First-principles data

With r²SCAN, we obtain for Ca₂MgO₃ (No. 11) a crystal density of 3.43 g/cm³, a signed distance to the hull of all other phases (positive above) of 85 meV/atom and a cohesive energy per atom of 5.45 eV per atom.
With r²SCAN, we obtain for OZr₃ (No. 162) a net spin moment of 0.00 Bohr magnetons per atom.
Calculations on C₅Co₂GaTi₅ (No. 123) with r²SCAN yield a crystal density of 5.85 g/cm³, a signed distance to the hull of all other phases (positive above) of 44 meV/atom, a cohesive energy per atom of 6.42 eV per atom and a DOS at EF of 0.43 per eV per atom.
With r²SCAN, we obtain for FeLiRhSn (No. 216) a max. atomic moment of 3.35 Bohr magnetons, a μ0M of 0.76 T, a magnitude of the spin polarization at the Fermi level of 37 % and a lowest energy among non-FM spin configurations, referenced to FM of 34.1 meV per magnetic atom.